Calculated properties

crystal  system  functional  remark  segregation energy from a substitutional site in bulk CoSi (negative if bound) (most stable site) [eV]
silicon on Co sites in the B20 CoSi(001) / Ti-terminated TiN(111) coincidence interface  antisite areal density 1/1.15 nm⁻², 6:15 coincidence-site supercell, twisted by 0°, with 1.5% and -2.4% strain on TiN  r²SCAN  not checked against measurements; an idealized interface, with no sites tried inside the TiN; r2SCAN probably overstates its magnetism; the host has moments that may be an artifact; the interface was relaxed in a higher electronic state  -1.69
Si substituting for Co at the coincidence interface of B20 CoSi(001) with O-terminated α-quartz SiO2(0001)  one antisite atom per 1.54 nm², matched at 8:7 surface cells, rotated by 0°, SiO2 strained by 2.9% and 1.8%  RPBE  not checked against measurements; an idealized interface, with no sites tried inside the SiO2; the partner has distorted; the host has moments that may be an artifact; the interface was relaxed in a higher electronic state  -3.12